Simulation summary

Crystal; Space group; Method; Lowest optical-branch frequency at the BZ center (negative for an imaginary mode) [cm-1]
Co5Ge3; Cmmm; PET-OMat-S (machine-learned potential); 23.12